Computed values

## ZrCp(NMe2)3 adsorbed on Si(100)-(2×1), with one F on each dimer atom, coverage 0.85 per nm², reacted: split into ZrC9H17N2F (with F from the surface, on F) and C2H6N (on Si), 1 Zr-N bond opened
HSE06-D3//r2SCAN+rVV10 results
remark: not checked against measurements; other products may be lower
energy of reactive adsorption from the gas phase, negative for exothermic adsorption: -1.81 eV

## NF3 on an a-HfO2 slab with a surface density of 6.7 F per nm², coverage 0.84 per nm², reacted: split into NO (with O from the surface, unbound) and 3 × F (on Hf), 3 F-N bonds opened
RPBE-D3//r2SCAN+rVV10 results
remark: not checked against measurements; one small patch, and a learned potential made the glass; the surface is metastable, as it has a lower form; other products may be lower
energy of reactive adsorption from the gas phase, negative for exothermic adsorption: -4.56 eV